Calculated properties

W2MoS6 (No. 8), -1.2% biaxial strain in the (001) plane by MS-B86bl → calculated electronic band gap 1.08 eV